We ran r2SCAN+rVV10 on H2S adsorbed on fluorinated bixbyite In2O3(111) with 3.4 bridging F per nm² (adsorbed without dissociation, 0.56/nm²) (remark: at best metastable, as a reacted form is lower in r2SCAN+rVV10) and found that its min. d(S–In), adsorbate S to surface In is 2.73 Å, its shortest H···F hydrogen-bond distance (adsorbate S-H donor) is 1.68 Å and its maximum change in S–H bond length upon adsorption is 0.039 Å.